DFT results

PBE+D3(BJ) gives ordered In0.5Al0.375Ga0.125S0.375Se0.625 in #6 a calculated density of 4.429 g cm⁻³, a mean nearest-neighbour (NN) spacing of 2.456 Å, an a-axis lattice constant of 6.618 Å, a lattice parameter b of 3.813 Å, a c-axis lattice parameter of 16.36 Å and a β (conventional cell) of 90.25 °.
DFT-r2SCAN gives the (100) surface of La3Sc in Imm2 (5.4 Å film) (remark: doubtful: it includes the strain energy of another functional's geometry) a surface energy σ of 0.8 J m-2.
DFT-PBEsol predicts that the neutral point defect V_{Nb} in TiNbAl6 in #65 (32 atoms per supercell) has a density of states within about 0.4 eV of the Fermi energy of 0.350 states/eV per atom.
vdW-DF2 gives a (100) slab of HfGeO4 (hafnium germanate) in #65 (12.9 Å thick) an EA of 7.0 eV.
SevenNet-l3i5 (machine-learned potential) gives a neutral O interstitial in MgZn3O4 in P3m1 (32-atom cell, from the pure elements) a formation energy of 2.0 eV.
DFT (LDA) predicts that the (010) surface of ZrP2 in Pnma (7.0 Å film) (remark: doubtful: it includes the strain energy of another functional's geometry) has a surface energy σ of 1.8 J m-2.
DFT-PBEsol predicts that a (111) film of CoSi2 (about 9 Å thick) has an a-axis lattice constant of 3.756 Å and a mean nearest-neighbour (NN) spacing of 2.286 Å.
DFT-PBEsol predicts that Ti2ZnSi in #47 has a lowest zone-center optical phonon frequency (negative if imaginary) of 138.2 1/cm.